Q: What does r2SCAN give for In2PSb [Pmc21]?
A: The cell volume per atom is 30 Å3/atom.